At the MEAM (force field) level, the rhombohedral NiPt (10-10) surface in R-3m (t_film = 6.3 Å) shows a surface energy γ of 1.91 J m⁻². At the AM05 level, the orthorhombic Ni₂InSb (100) surface in Pmn2₁ (t_film = 7.7 Å) (remark: doubtful: it includes the strain energy of another functional's geometry) shows a surface energy γ of 1.21 J m⁻². According to r²SCAN, the (100) surface of stishovite (SiO2) in P42/mnm (10.6 Å film) (remark: doubtful: it includes the strain energy of another functional's geometry) has a surface energy γ of 1.38 J m⁻². In experiments on SiO2 (amorphous), the mean surface energy is 0.259 J/m² (296 K, surface enthalpy, dried precipitated silica gel, heat of solution calorimetry). At the PET-MAD-S 1.6+D3(BJ) (machine-learned potential) level, the (110) facet of GaAs (gallium arsenide) (t_film = 22.0 Å) shows a surface energy γ of 0.82 J m⁻². In experiments on the (110) surface of GaAs (F-43m), the surface energy is 0.87 J/m² ((110) face, fracture energy, fracture experiments). At the GGA-PBE level, the orthorhombic TiGeSi (010) surface in Fdd2 (t_film = 4.3 Å) (remark: doubtful: it includes the strain energy of another functional's geometry) shows a surface energy γ of 1.51 J m⁻². At the LDA level, the monoclinic Fe₂SbAsS₂ (010) surface in Pc (t_film = 11.6 Å) (remark: doubtful: it includes the strain energy of another functional's geometry) shows a surface energy γ of 1.36 J m⁻². According to MACE-MPA-0 (machine-learned potential), the monoclinic Ga₃InN₄ (010) surface in Cm (t_film = 5.0 Å) has a surface energy γ of 1.44 J m⁻². At the MACE-MPA-0 (machine-learned potential) level, the monoclinic Hf₂Zr₃N₅ (100) surface in C2/m (t_film = 18.5 Å) shows a surface energy γ of 2.50 J m⁻². At the MACE-MPA-0 (machine-learned potential) level, the (11-20) surface of GaAl4As5 in R3m (8.1 Å film) shows a surface energy γ of 0.63 J m⁻². At the GGA-PBEsol level, the (100) surface of NbSiAs in P4/nmm (8.7 Å film) shows a surface energy γ of 2.10 J m⁻². According to GGA-PBE, the (11-20) surface of CdSnTe3 in R3m (4.4 Å film) has a surface energy γ of 0.01 J m⁻². At the GGA-PBEsol level, the B20 cobalt monosilicide (001) surface (t_film = 11.1 Å) (remark: doubtful: it includes the strain energy of another functional's geometry) shows a surface energy γ of 2.41 J m⁻². According to LDA, the orthorhombic W₃Mo (010) surface in Cmmm (t_film = 8.9 Å) (remark: doubtful: it includes the strain energy of another functional's geometry) has a surface energy γ of 3.53 J m⁻². According to PET-OMat-S (machine-learned potential), the (110) facet of Ni (nickel) (t_film = 8.6 Å) has a surface energy γ of 2.45 J m⁻². In the lab, Ni (Fm-3m) shows a mean surface energy of 2.28 J/m². According to MEAM (force field), the hcp titanium (0001) surface (t_film = 6.8 Å) has a surface energy γ of 2.14 J m⁻². When Ti (P63/mmc) is measured, the mean surface energy is 1.7 J/m². At the r²SCAN+rVV10 level, the trigonal CoNi₂Al₃ (10-10) surface in P-3m1 (t_film = 7.0 Å) (remark: doubtful: it includes the strain energy of another functional's geometry) shows a surface energy γ of 2.42 J m⁻².